Simulation summary

free-standing (101) slab of tetragonal (P42/nmc) Hf0.5Zr0.5O2 with 3 cation layers, Miller indices referred to a 3.6 × 3.6 × 5.2 Å cell, alternating Hf and Zr planes, 4 H2O adsorbed per 45 Å² cell on each surface; r2SCAN+rVV10 (remark: not checked against measurements; it may have no barrier to the lower form; sensitive to the arrangement of H; only metastable); average bond length of 3-fold cation-coordinated OH at the termination with the higher vacuum level 2.36 Å; atoms-in-molecules (AIM) charge averaged over OH species bonded to 3 cations on the face with the higher-lying vacuum level -0.71 e; average cation–H2O bond length for H2O coordinated to 1 cation on the higher-vacuum-level face 2.42 Å; average partial charge (Bader) on H2O attached to 1 cation on the face where the vacuum level is higher -0.02 e